First-principles data

| Crystal | Space group | Theory | Result |
|---|---|---|---|
| monoclinic Ag5Ga2 | C2/c, #15 | r2SCAN meta-GGA | average net Bader charge per Ag atom -0.09 e; average net Bader charge per Ga atom 0.23 e |
| orthorhombic Li4Ba3Sb4 | Immm, #71 | r2SCAN+rVV10 | average net Bader charge per Li atom 0.86 e; average net Bader charge per Ba atom 1.25 e; average net Bader charge per Sb atom -1.80 e |
| mcbirneyite (Cu3V2O8) | - | r2SCAN meta-GGA | average net Bader charge per Cu atom 1.27 e; average net Bader charge per V atom 2.26 e; average net Bader charge per O atom -1.04 e |
| Mg5Ag | P4/mmm | r2SCAN meta-GGA | average net Bader charge per Mg atom 0.43 e; average net Bader charge per Ag atom -2.17 e |